Simulation summary

| crystal | symmetry | case | theory | remark | result |
|---|---|---|---|---|---|
| wurtzite aluminum nitride | P63mc, #186 | complex formed by a Si-on-Al substitution and an Al vacancy, +1 charge state, S = 3/2, symmetry close to C1 | HSE06 | the ground state is unsure | net spin magnetization summed over all Al sites 0.02 electrons; net spin magnetization summed over all N sites 2.98 electrons; net spin magnetization summed over all Si sites 0.00 electrons |
| α-Al2O3 | R-3c | La on Al's site next to interstitial O, charge +1, spin 1/2, about C1 symmetry | r2SCAN on HSE06 geometries | - | net spin magnetization summed over all Al sites 0.00 electrons; net spin magnetization summed over all La sites 0.00 electrons; net spin magnetization summed over all O sites 1.00 electrons |
| ordered Hf0.5Zr0.5O2 | Pc, #7 | complex formed by an Al-on-Zr substitution and a Si-on-Hf substitution, polar orthorhombic, layer-by-layer Hf/Zr ordering on (001), defect charge 0, total spin 1/2, defect point group ≈ C1 | DD-PBE0 on HSE06 geometries | a lower, rearranged state exists | net spin magnetization summed over all Al sites 0.00 electrons; net spin magnetization summed over all Hf sites 0.00 electrons; net spin magnetization summed over all O sites 1.02 electrons; net spin magnetization summed over all Si sites -0.01 electrons; net spin magnetization summed over all Zr sites -0.01 electrons |